{"formula": "B19 WIr", "sg": "Pmma", "case": "(011) surface", "xc": "DFT (r2SCAN)", "work function Φ [eV]": 4.74}
{"formula": "ScTiOs2(210)", "sg": "#225", "xc": "DFT-PBEsol", "work function Φ [eV]": 4.09}